Computed values

GGA-PBE gives CaMgNi6C2 (space group Fm-3m, #225) a formation energy of -0.07 eV/atom.
r²SCAN predicts that CaHgSn (space group P63/mmc) has a volume per atom of 27.4 Å³ per atom.
r2SCAN+U predicts that Cs2VF5 (space group P4/mmm, #123) has a total magnetic moment per atom of 0.00 μB per atom.
r2SCAN+rVV10 predicts that LiAgTe (space group I4/mmm, #139) has a total magnetic moment per atom of 0.00 μB per atom.
r2SCAN+U predicts that LaFeIrO6 (space group P312, #149) has a volumetric mass density of 6.66 g/cc and an energy relative to competing phases of 6 meV/atom.
HSE gives TlAuBr3 (space group C2/m) a calculated band-gap energy of 0.92 eV.
PBEsol+DMFT at 600 K gives NH4VCl3 (space group Cmcm, #63) (double counting: following, kelvin: 600) a spectral weight on magnetic ions normalised to the total at the poorer edge of the DMFT energy gap, assigned 0 if there is no gap or a broad band sets it of 85 %.
r²SCAN gives NdMgRh4 (space group F-43m) (remark: 4f moments left out) a total magnetic moment per atom of 0.00 μB per atom.
GGA-PBE predicts that YIr2B (space group P6222) has a volumetric mass density of 12.65 g/cc, an energy relative to competing phases of 85 meV/atom, a cohesive energy (E_coh) of 6.96 eV/atom and an electronic DOS g(EF) of 0.56 per eV per atom.
r2SCAN+U gives Fe3TiO6 (space group P1, #1) a volume per atom of 10.4 Å³ per atom.
r2SCAN+rVV10 gives Cr2Mn2Ge2C (space group I4/mmm) a volume per atom of 14.0 Å³ per atom.
GGA-PBE gives marcasite-type FeP2 a G of 154.9 GPa and an elastic modulus of 362 GPa.